[PET-OMAD-S (machine-learned potential)] Ru₃ZrSi₂ [No. 164]: bulk modulus K = 238 GPa